{"compound": "Li5In10As", "space_group": "P4/mmm", "method": "r2SCAN+rVV10", "second-highest principal plasma energy divided by the highest": 1, "solar absorptance of a flat surface [%]": 20, "daylight transmittance at a film thickness of 10 nm [%]": 14, "plasmonic quality factor −ε1/ε2 at 532 nm": 1.25, "reflectivity at 532 nm [%]": 80, "difference in %R between polarizations (λ = 532 nm) [points]": 10}